PBE0-D3(BJ) run on gaseous ZnCl(OCH2CF3) finished: coordination bond length Zn-Cl, central atom to ligand = 2.063 Å, coordination bond length Zn-O, central atom to ligand = 1.774 Å, IAO atomic charge at the Zn centre = 1.39 e, Bader partial charge on the Zn centre = 1.20 e